DFT results

Zr₅Ge₂Sb [Fmmm], neutral Zrᵢ defect, 32-atom cell, from the pure elements; r²SCAN; defect formation energy 4.29 eV
Ta2IrAl3 [P63/mmc], neutral Ir-on-Al antisite, 36-atom cell, from the pure elements; HSE (remark: doubtful: it includes the strain energy of another functional's geometry); defect formation energy -0.31 eV
CuPS [Pnma], neutral Sᵢ defect, 24-atom cell, from the pure elements; PET-OMat-S (machine-learned potential); defect formation energy 1.54 eV
ordered HfS₀.₂₅Se₀.₇₅Te [Pm], neutral Se_Te defect (site 2 of 4), 24-atom cell, from the pure elements; SevenNet-0+D3(BJ) (machine-learned potential); defect formation energy -0.84 eV
Hf3NbC4 [Cmmm], neutral C vacancy (next to 5 Hf and 1 Nb), 32-atom cell, from the pure elements; PET-OMAD-S (machine-learned potential); defect formation energy 1.47 eV
Sc₃Si₅ [P31m], neutral Si_Sc defect, 24-atom cell, Sc-rich; HSE (remark: doubtful: it includes the strain energy of another functional's geometry); defect formation energy 4.81 eV
Pd3Pb2Se2 [R-3m], neutral Pb interstitial, 28-atom cell, from the pure elements; HSE (remark: doubtful: it includes the strain energy of another functional's geometry); defect formation energy 1.85 eV
In₂Cu₂SiS₆ [Cc], neutral V_Cu defect (site 2 of 2), 44-atom cell, from the pure elements; r2SCAN+rVV10 (remark: doubtful: it includes the strain energy of another functional's geometry); defect formation energy 0.88 eV
NbAuS₃ [Cmcm], neutral Sᵢ defect, 30-atom cell, from the pure elements; r²SCAN; defect formation energy 2.25 eV
Fe₂EuBaO₅ [P4/mmm], neutral V_Fe defect, 36-atom cell, from the pure elements; r²SCAN (remark: not the ground state); defect formation energy 1.14 eV
Sn₂Hf₃Se₅Te₅ [P1], neutral Seᵢ defect, 30-atom cell, from the pure elements; HSE06+D3(BJ) (remark: doubtful: it includes the strain energy of another functional's geometry); defect formation energy 0.33 eV
Hf2TaPt9 [P4/mmm], neutral Pt vacancy (site 2 of 4), 24-atom cell, from the pure elements; HSE (remark: doubtful: it includes the strain energy of another functional's geometry); defect formation energy 2.23 eV